Computed values

Sc4SbS3 (space group P63/mmc), As_Sb center, 1 in 6 / DFT-r2SCAN / substitution energy E_sub -0.9 eV
Sc2TeSe (space group P-6m2) / DFT-r2SCAN / ΔEf -1.6 eV/atom
Heusler MnCo2Si, Rh_Mn center, 1 in 8 / DFT-r2SCAN / DOS within ~0.4 eV of EF 0.373 states/eV per atom / DOS spin polarization near EF 50.77 % / total magnetic moment per cell 38.08 Bohr magnetons / largest on-site spin moment 3.171 Bohr magnetons
HfZr3NbN5 (space group Imm2) / DFT-PBEsol / DOS within ~0.2 eV of EF 0.352 states/eV per atom
Sc4FeTe (space group C2/c), (001) facet, 10.1 Å film / optB88-vdW / WF 2.8 eV
KMnO4 (space group Pnma), (001) facet, 3.7 Å film / DFT-r2SCAN / electron affinity (EA) 5.4 eV
Ti2Rh3, (001) film, about 8 Å thick, with Co for the outermost Rh / MS0 (remark: doubtful) / WF 4.4 eV
half-Heusler ScNiBi (space group F-43m), (110) facet, 10.9 Å film / DFT-HSE06 / computed band-gap energy 0.3 eV